Computed values

- ordered ZnSe$_{0.25}$S$_{0.75}$ [P$\bar{4}$3m], Li at an interstitial site, ordered alloy, chemical potentials referenced to the elemental phases: r²SCAN with HSE06 band edges (remark: a lower state may be missing; not checked against measurements) formation energy with Fermi level in mid gap -0.86 eV, most stable charge with Fermi level in mid gap 1 e
- zinc-blende CdTe [F-43m], Ge on Cd's site, with the pure elements as reservoirs: HSE06 (remark: not checked against measurements) formation energy with Fermi level in mid gap 1.90 eV, most stable charge with Fermi level in mid gap 0.00 e, formation energy with Fermi level at valence band top (charge +2) 0.66 eV, formation energy with Fermi level at valence band top (charge +1) 1.15 eV, formation energy with Fermi level at valence band top (charge 0) 1.90 eV
- InAl3P4 [P-43m], Be on Al's site, an ordered alloy, with the pure elements as reservoirs: HSE06 (remark: not checked against measurements) formation energy with Fermi level in mid gap 1.11 eV, most stable charge with Fermi level in mid gap -1 e, formation energy with Fermi level at valence band top (charge 0) 2.05 eV, formation energy with Fermi level at valence band top (charge -1) 2.31 eV
- rhombohedral LAO [R$\bar{3}$c], N at the O position, each chemical potential set to the energy per atom of the pure element: HSE06 (remark: not checked against measurements) formation energy with Fermi level in mid gap 4.87 eV, most stable charge with Fermi level in mid gap -1 e, formation energy with Fermi level at valence band top (charge +3) 1.52 eV, formation energy with Fermi level at valence band top (charge 0) 5.66 eV, formation energy with Fermi level at valence band top (charge -1) 7.60 eV
- MgZnSe2 [P-4m2], Pb on Zn's site, an ordered alloy, with the pure elements as reservoirs: rev-vdW-DF2 with HSE06 band edges (remark: not checked against measurements) formation energy with Fermi level in mid gap 1.47 eV, most stable charge with Fermi level in mid gap 0.00 e
- ordered Hf$_{0.5}$Zr$_{0.5}$O$_{2}$ [P$\bar{1}$], Cd at the Zr position, ordered alloy, chemical potentials referenced to the elemental phases: r²SCAN with HSE06 band edges (remark: not checked against measurements) formation energy with Fermi level in mid gap 8.17 eV, most stable charge with Fermi level in mid gap -2 e
- MgZnO2 [Pmc21], Pd on Zn's site, an ordered alloy, with the pure elements as reservoirs: r²SCAN with HSE06 band edges (remark: not checked against measurements) formation energy with Fermi level in mid gap 4.28 eV, most stable charge with Fermi level in mid gap 0.00 e
- alpha-quartz germania, Se at the O position, each chemical potential set to the energy per atom of the pure element: r²SCAN with HSE06 band edges (remark: not checked against measurements) formation energy with Fermi level in mid gap 3.34 eV, most stable charge with Fermi level in mid gap 0.00 e
- Al8SbAs7 [F-43m], Sr on Al's site, an ordered alloy, on the 16e site with 4 As neighbours at a mean 2.48 Å, with the pure elements as reservoirs: HSE06 (remark: not checked against measurements) formation energy with Fermi level in mid gap 0.88 eV, most stable charge with Fermi level in mid gap -1 e, formation energy with Fermi level at valence band top (charge 0) 1.36 eV, formation energy with Fermi level at valence band top (charge -1) 1.72 eV
- Ga3AlP4 [P-43m], Be on Al's site, an ordered alloy, with the pure elements as reservoirs: r²SCAN with HSE06 band edges (remark: not checked against measurements) formation energy with Fermi level in mid gap 0.72 eV, most stable charge with Fermi level in mid gap -1 e
- rhombohedral molybdenum disulphide, Ca at the Mo position, each chemical potential set to the energy per atom of the pure element: rev-vdW-DF2 with HSE06 band edges (remark: not checked against measurements) formation energy with Fermi level in mid gap 2.40 eV, most stable charge with Fermi level in mid gap -2 e
- rhombohedral yttrium oxyfluoride [R$\bar{3}$m], Ag at the Y position, each chemical potential set to the energy per atom of the pure element: rev-vdW-DF2 with HSE06 band edges (remark: not checked against measurements) formation energy with Fermi level in mid gap 9.04 eV, most stable charge with Fermi level in mid gap -2 e
- arsenic selenide (As$_{2}$Se$_{3}$) [C2/m], Co at an interstitial site, each chemical potential set to the energy per atom of the pure element: rev-vdW-DF2 with HSE06 band edges (remark: a lower state may be missing; not checked against measurements) formation energy with Fermi level in mid gap 0.77 eV, most stable charge with Fermi level in mid gap 1 e
- cubic boron arsenide [F$\bar{4}$3m], K at an interstitial site, each chemical potential set to the energy per atom of the pure element: HSE06 (remark: a lower state may be missing; not checked against measurements) formation energy with Fermi level in mid gap 9.38 eV, most stable charge with Fermi level in mid gap 1 e, formation energy with Fermi level at valence band top (charge +1) 8.47 eV
- ferroelectric orthorhombic hafnia, Fe at an interstitial site, each chemical potential set to the energy per atom of the pure element: rev-vdW-DF2 with HSE06 band edges (remark: a lower state may be missing; not checked against measurements) formation energy with Fermi level in mid gap 3.83 eV, most stable charge with Fermi level in mid gap 2 e
- zincblende gallium(III) phosphide, Ce at the Ga position, each chemical potential set to the energy per atom of the pure element: rev-vdW-DF2 with HSE06 band edges (remark: not checked against measurements) formation energy with Fermi level in mid gap 1.02 eV, most stable charge with Fermi level in mid gap 0.00 e